DFT results

According to r²SCAN, an alpha-chromium(111) slab (8.9 Å film) has a mean density of states in a window of roughly ±0.2 eV centred on E_F of 0.843 states/eV per atom. At the PBEsol level, a hexagonal close-packed aluminum(101̄0) slab (7.4 Å film) shows a mean density of states in a window of roughly ±0.2 eV centred on E_F of 0.420 states/eV per atom.